When a sulfur–sulfur defect pair (S_O–S_O) in m-HfO2 is calculated with HSE06 (remark: a level of S_O–S_O may be missing), the net spin moment (charge +4) is 0 μB, the net spin moment (charge +2) is 0 μB, the net spin moment (charge 0) is 0 μB and the net spin moment (charge -1) is 1 μB.
When an oxygen–gallium defect pair (O_i–Ga_Al) in alpha-Al2O3 is calculated with HSE06, the net spin moment (charge +1) is 1 μB, the net spin moment (charge 0) is 0 μB and the net spin moment (charge -2) is 0 μB.
When a magnesium–indium defect pair (Mg_Ga–In_Ga) in wurtzite GaN (space group P6_3mc, #186) is calculated with HSE06, the net spin moment (charge -1) is 0 μB.
We ran HSE06 on a silicon–aluminum defect pair (Si_Hf–Al_Zr) in ordered Hf0.5Zr0.5O2 (space group Pc, #7) (ordered arrangement of the alloy atoms) (remark: the host may rearrange around Al_Zr–Si_Hf(+1)) and found that its net spin moment (charge +1) is 2 μB.
We ran HSE06 on P on Si's site in 4H-SiC (space group P63mc) and found that its net spin moment (charge +1) is 0 μB.